* Pt₃TeSe₅ [R3, #146]: HSE06+D3(BJ) (remark: doubtful: it includes the strain energy of another functional's geometry) formation energy -0.45 eV atom⁻¹
* TaNbO₅ [P2₁/m, #11]: SevenNet-l3i5 (machine-learned potential) formation energy -2.68 eV atom⁻¹
* BiIn₂Sb₃Te₉ [Cm, #8]: BEEF-vdW (remark: doubtful: it includes the strain energy of another functional's geometry) formation energy -0.15 eV atom⁻¹
* MgNi₂In₄ [R3̄m, #166]: r²SCAN+rVV10 formation energy -0.13 eV atom⁻¹
* Ni5Si [P-62m]: r²SCAN+rVV10 (remark: doubtful: it includes the strain energy of another functional's geometry) formation energy -0.25 eV atom⁻¹
* Hf₃NbN₄ [R3̄m, #166]: HSE06 (remark: doubtful: it includes the strain energy of another functional's geometry) formation energy -1.59 eV atom⁻¹
* CaY₂As₂ [P4/mbm, #127]: r²SCAN+D3(BJ) formation energy -1.39 eV atom⁻¹
* LiI [Fm-3m]: HSE06 formation energy -1.39 eV atom⁻¹; vs experiment: formation enthalpy = -270.3 kJ/mol (cubic, 298 K)
* Sn₃S₄Se₂ [C2/m, #12], sheet, 1 layer: LDA formation energy -0.38 eV atom⁻¹
* InAl₂B₂As₅ [Cm, #8]: r²SCAN+SOC (remark: doubtful: it includes the strain energy of another functional's geometry) formation energy -0.18 eV atom⁻¹
* Zn2PbSnTe4 [P2/m]: PET-OMAD-S (machine-learned potential) formation energy -0.24 eV atom⁻¹
* BaSrSbI [R3m, #160]: r2SCAN formation energy -1.69 eV atom⁻¹